Calculated properties

1. NiScGe (Pnma), (010) surface plane, t_film = 4.0 Å: LDA (remark: doubtful) workfunction 4.0 eV